compound; space group; system; theory; electron effective mass [m₀]
magnesium monosulfide (MgS); No. 156; -; PBE; 0.26
ordered CuGa0.5Al0.5O2; No. 12; -; MS2; 0.53
SnZnO2; No. 129; -; PBEsol+D3(BJ); 0.37
Ga2Sc2YN5; No. 44; +1.6% strain along [001], no Poisson relaxation; r2SCAN; 0.36
ordered Mg0.5Zn0.5O; No. 6; +1% biaxial strain parallel to (010); PBE; 0.26
Zr5SiN8; No. 166; -; PBE; 0.35
B2S2Te; No. 109; external pressure of 4.5 GPa; WC; 1.02
InBe2N2Cl; No. 187; -; RPBE; 0.27